First-principles data

MnNiCl₄, indium incorporated on the manganese sublattice (In_{Mn}) in a sheet, x_In = 25% by GGA-PBEsol => ionization energy 5.26 eV
Zn₂SSe (P3m1), (112̄0) surface, 3.9 Å thick film by DFT-LDA => E_vac − E_CBM 3.49 eV
Mg₅S₄Te (I4̄m2), (100) surface, 6.2 Å thick film by DFT-LDA => calculated band gap 1.85 eV
Na₂PtC₂ (P3̄m1), (112̄0) surface, 9.1 Å thick film by HSE06@PBE => calculated Eg^dir 0.862 eV
LiAuO2 (C2/c) by GGA-PBEsol => unit-cell parameter a 10.76 Å, lattice parameter b 3.947 Å, lattice parameter c 5.314 Å, β (conventional cell) 113.9 deg
Pb₃SiGe₂C₆ (P31m) by GGA-PBE => D_calc 7.971 g cm⁻³, mean nearest-neighbour distance 2.017 Å, unit-cell parameter a 6.011 Å, lattice parameter c 5.773 Å, average distance between Si and its 4 nearest neighbours 1.966 Å, average distance between Ge and its 4 nearest neighbours 2.092 Å
Mn3Al (Fm-3m), (110) surface, 8.1 Å film by GGA-PBE (remark: not the ground state; doubtful) => mean nearest-neighbour distance 2.420 Å, slab thickness d between the centres of the outermost atoms 6.442 Å, minimum atomic pair distance r_min 2.340 Å
ZrTiGe₂ (Amm2), (010) surface, 3.9 Å thick film by GGA-PBE => mean nearest-neighbour distance 2.688 Å, slab thickness d between the centres of the outermost atoms 2.259 Å, minimum atomic pair distance r_min 2.647 Å
GaAlSb₂ (R3m), (112̄0) surface, 8.8 Å thick film by r2SCAN meta-GGA (remark: doubtful: it includes the strain energy of another functional's geometry) => surface energy γ 0.60 J/m²
Sb₂Te₃ (Immm), (010) surface, 12.5 Å thick film by PBE+D3(BJ) => E_vac − EF 4.11 eV [experimental value: Sb2Te3 (R-3m): work function 4.45 eV]
tetradymite-type Bi₂Te₂Se (R3̄m), free-standing 2D crystal, layer number N = 1 by r2SCAN meta-GGA => ionization energy 5.64 eV
Cd₂SO (P4/mmm) by MACE-MPA-0 (machine-learned potential) => bulk modulus K 105 GPa
InAlN2 (Pmn21) by HSE06@PBE => calculated band gap 2.17 eV [experimental value: Al0.5In0.5N (alloy, wurtzite, P63mc): optical gap 2.56 eV (film, sputtered on sapphire, degenerate n-type 10^20-10^21 cm-3, Burstein-Moss shifted)]
SnSi₂O₆ (C2) by GGA-PBE => calculated largest spacing between adjacent energy levels near the Fermi level 3.409 eV, calculated ε(lowest unoccupied) − ε(highest occupied) 3.409 eV
3R delafossite CuYO₂, (112̄0) surface, 7.0 Å thick film by r2SCAN+rVV10 => E_vac − E_CBM 1.71 eV
Sn₂Ge₂Se₂STe (Pm) by rev-vdW-DF2 => D_calc 5.498 g cm⁻³, mean nearest-neighbour distance 2.637 Å, unit-cell parameter a 4.601 Å, lattice parameter b 4.049 Å, lattice parameter c 11.35 Å, β (conventional cell) 90.40 deg